First-principles data

Q: What does PBE give for the point defect Vac_S[0] in galena (PbS) [Fm-3m, cubic] (32-atom supercell)?
A: The average displacement of first-nearest-neighbor atoms away from the defect site is 0.019 Å and the maximum atomic displacement in the host lattice is 0.019 Å.

Task: estimate the PBEsol result for the point defect Vac_Se[0] (site 3 of 3) in trigonal ordered CdS0.5Se0.5 [P3m1, trigonal] (36-atom supercell).
Answer: average displacement of first-nearest-neighbor atoms away from the defect site -0.514 Å and maximum atomic displacement in the host lattice 0.570 Å